DFT results

In substituting for Zr in Na2ZrTeO6 (R-3) (1 in 4) was studied in MGGAC, where its optical reflectance for 589 nm light equals 7.609 %, its refractive index at 589 nm equals 1.761, its imaginary part of the refractive index at 589 nm equals 0.021, its refractive index at 193 nm equals 1.973 and its imaginary part of the refractive index at 193 nm equals 0.761.
Within r²SCAN, a substitutional Nb impurity at the Te site in double perovskite NaMgLaTeO₆ (sublattice concentration 1/4) is found to have an optical reflectance for 589 nm light of 9.005 %, a refractive index at 589 nm of 1.857, an imaginary part of the refractive index at 589 nm of 0.027, a refractive index at 193 nm of 1.982 and an imaginary part of the refractive index at 193 nm of 0.590.
TaSn₃Te₄S₂Se₂ (Pm) was studied in rev-vdW-DF2, where its optical reflectance for 589 nm light equals 41.24 %, its refractive index at 589 nm equals 2.756, its imaginary part of the refractive index at 589 nm equals 2.157, its refractive index at 193 nm equals 1.174 and its imaginary part of the refractive index at 193 nm equals 2.154.
ordered Li₂RhAl₀.₅Ga₀.₅ (P4̄m2) was studied in GGA-PBEsol, where its optical reflectance for 589 nm light equals 68.37 %, its refractive index at 589 nm equals 1.646 and its imaginary part of the refractive index at 193 nm equals 1.116.
Within EV93, rocksalt ZnSe is found to have an optical reflectance for 589 nm light of 34.02 %, a refractive index at 589 nm of 3.789, an imaginary part of the refractive index at 589 nm of 0.195, a refractive index at 193 nm of 1.179 and an imaginary part of the refractive index at 193 nm of 2.252. In experiments on ZnSe (F-43m), the refractive index is 2.44 (in the infrared).
Sb substituting for P (site 3 of 3) in Ca2AgCu3P4 (P-4m2) (12.5% Sb) was studied in r²SCAN, where its optical reflectance for 589 nm light equals 29.33 %, its refractive index at 589 nm equals 2.828, its refractive index at 193 nm equals 1.495 and its imaginary part of the refractive index at 193 nm equals 1.863.
Within GGA-PBEsol, the vanadium gold sulfide V₂AuS₄ (Imm2) is found to have an optical reflectance for 589 nm light of 41.93 %, a refractive index at 589 nm of 3.835, a refractive index at 193 nm of 1.451 and an imaginary part of the refractive index at 193 nm of 2.054.
Within revTPSS, a substitutional Hf impurity at the Zr site in zirconium vanadium boride ZrVB₄ (P6/mmm) (sublattice concentration 1/4) is found to have an optical reflectance for 589 nm light of 51.34 %, a refractive index at 589 nm of 2.676, an imaginary part of the refractive index at 589 nm of 2.913, a refractive index at 193 nm of 2.213 and an imaginary part of the refractive index at 193 nm of 1.676.
AgAsSe (Pnma) was studied in mBJ, where its optical reflectance for 589 nm light equals 29.79 %, its imaginary part of the refractive index at 589 nm equals 0.722, its refractive index at 193 nm equals 2.024 and its imaginary part of the refractive index at 193 nm equals 1.381.
A substitutional O impurity at the N site (next to 3 In and 1 Sc) in scandium indium aluminum nitride Sc₂In₃AlN₆ (P31m) (x_O = 16.7%) was studied in MN15-L, where its optical reflectance for 589 nm light equals 11.00 %, its refractive index at 589 nm equals 1.949, its imaginary part of the refractive index at 589 nm equals 0.251, its refractive index at 193 nm equals 2.247 and its imaginary part of the refractive index at 193 nm equals 1.690.
ZnAl5 (P2/m) was studied in GGA-PBEsol, where its optical reflectance for 589 nm light equals 90.11 %, its refractive index at 589 nm equals 1.380, its imaginary part of the refractive index at 589 nm equals 7.080, its refractive index at 193 nm equals 0.121 and its imaginary part of the refractive index at 193 nm equals 2.219.
Within r²SCAN, Cu2SeTe (I-42d) is found to have an optical reflectance for 589 nm light of 80.12 %, a refractive index at 589 nm of 0.299, an imaginary part of the refractive index at 589 nm of 2.083, a refractive index at 193 nm of 1.580 and an imaginary part of the refractive index at 193 nm of 1.711.
Ag12SnGeS2O16 (I-4m2) was studied in N12, where its optical reflectance for 589 nm light equals 19.95 %, its refractive index at 589 nm equals 2.525, its imaginary part of the refractive index at 589 nm equals 0.438, its refractive index at 193 nm equals 1.833 and its imaginary part of the refractive index at 193 nm equals 0.727.
Within LAK, B2 PtAl (remark: doubtful) is found to have an optical reflectance for 589 nm light of 52.62 %, a refractive index at 589 nm of 1.572, an imaginary part of the refractive index at 589 nm of 2.580 and a refractive index at 193 nm of 2.219.
Within HSE, Al5Ga3Ge4O20 (P1) is found to have an optical reflectance for 589 nm light of 6.405 %, a refractive index at 589 nm of 1.678, an imaginary part of the refractive index at 589 nm of 0.000, a refractive index at 193 nm of 1.957 and an imaginary part of the refractive index at 193 nm of 0.116.
the zirconium selenide ZrSe (I4₁md) was studied in LDA, where its optical reflectance for 589 nm light equals 45.79 %, its refractive index at 589 nm equals 3.123, its refractive index at 193 nm equals 2.177 and its imaginary part of the refractive index at 193 nm equals 2.764.
Within r²SCAN, intermetallic Zn₄Ag₃ (I4/mmm) is found to have an optical reflectance for 589 nm light of 56.77 %, a refractive index at 589 nm of 1.837, an imaginary part of the refractive index at 589 nm of 2.992, a refractive index at 193 nm of 0.780 and an imaginary part of the refractive index at 193 nm of 1.387.
Within GGA-PBEsol, intermetallic Ag₂AuIn (Fm3̄m) (remark: doubtful: two programs disagree under PBEsol) is found to have an optical reflectance for 589 nm light of 72.06 %, an imaginary part of the refractive index at 589 nm of 3.869, a refractive index at 193 nm of 1.179 and an imaginary part of the refractive index at 193 nm of 1.349.
Within rMGGAC, HfPtAl (P-62m) (remark: doubtful: the cells may differ in a second way, such as a distortion that only some of them made, so their differences needn't come from the stated change) is found to have an optical reflectance for 589 nm light of 53.99 %, a refractive index at 589 nm of 4.381, an imaginary part of the refractive index at 589 nm of 3.022, a refractive index at 193 nm of 1.717 and an imaginary part of the refractive index at 193 nm of 2.015.
intermetallic ZrPtAl (P6̄2m) was studied in rMGGAC (remark: doubtful: the cells may differ in a second way, such as a distortion that only some of them made, so their differences needn't come from the stated change), where its optical reflectance for 589 nm light equals 53.53 %, its refractive index at 589 nm equals 3.422, its imaginary part of the refractive index at 589 nm equals 3.147, its refractive index at 193 nm equals 1.790 and its imaginary part of the refractive index at 193 nm equals 2.075.
Li substituting for Ge in GeS2 (P42/nmc) (1 in 8) was studied in r2SCAN+D3(BJ), where its optical reflectance for 589 nm light equals 17.00 %, its refractive index at 589 nm equals 2.384 and its refractive index at 193 nm equals 1.915.
Within r²SCAN, the francium copper fluoride FrCuF₃ (I4/mcm) is found to have an optical reflectance for 589 nm light of 2.821 %, a refractive index at 589 nm of 1.048, an imaginary part of the refractive index at 589 nm of 0.345, a refractive index at 193 nm of 1.707 and an imaginary part of the refractive index at 193 nm of 0.070.
Within vdW-DF2, Pd₂Ni₃GeSi₃ (Amm2) is found to have an optical reflectance for 589 nm light of 59.11 %, a refractive index at 589 nm of 2.942, an imaginary part of the refractive index at 589 nm of 3.638, a refractive index at 193 nm of 1.272 and an imaginary part of the refractive index at 193 nm of 2.164.
Within GGA-PBEsol, Ba₂Mg₆SiGe₂ (Amm2) is found to have an optical reflectance for 589 nm light of 55.65 %, a refractive index at 589 nm of 3.652, an imaginary part of the refractive index at 589 nm of 3.361, a refractive index at 193 nm of 0.583 and an imaginary part of the refractive index at 193 nm of 1.618.